crystal	symmetry	case	method	RPBE E_ads(N2, molecular) [eV]
La2RuPtAl2	Pmc21	(011) surface	RPBE	-0.56
Fe2MnSi	P42/mmc	(211) surface	RPBE	-0.48
Li6Zn2P	P-3m1	(0001) surface	RPBE	-0.32
cubic Sc3Ru4Bi	#229	(110) slab	RPBE	-1.38
orthorhombic CrNb14O15	#47	(001) slab	RPBE	-0.97
rhombohedral La2Rh3Si	#166	(10-11) slab	RPBE	-0.81
tetragonal Sc4Rh3Sn	#123	(112) slab	RPBE	-0.20
orthorhombic NbCoSi	#62	(210) slab	RPBE	-0.42
cubic ScNi4Sn	#216	(100) slab	RPBE	-0.26
orthorhombic Mn2B	#70	(013) slab	RPBE	-0.38
orthorhombic CeNi4Si	#65	(010) slab	RPBE	-0.11
rhombohedral CaEu2Ag2	#148	(10-11) slab	RPBE	-1.16
monoclinic LiNb6O12	#15	(100) slab	RPBE	-1.56
orthorhombic SrLaNiCu2	#63	(010) slab	RPBE	-0.82
orthorhombic CeOs2B2	#70	(111) slab	RPBE	-0.84
orthorhombic MoFeP	#62	(210) slab	RPBE	-0.35
monoclinic Lu6Y6Ni2CuGa3Ge6	#6	(101) slab	RPBE	-1.64
hexagonal Ti3W2C4N	#186	(10-10) slab	RPBE	-0.89
tetragonal Th4Fe4AlSi3	#99	(001) slab	RPBE	-0.75
hexagonal LaMg4Zn	#187	(10-10) slab	RPBE	-1.72
CeCo3B2	P6/mmm	(10-11) surface	RPBE	-0.96
hexagonal Ta2Co3Ga	#194	(10-12) slab	RPBE	-0.70
tetragonal Sc4Bi2O	#139	(001) slab	RPBE	-0.40
hexagonal Sc2Co3Ga	#194	(10-12) slab	RPBE	-0.89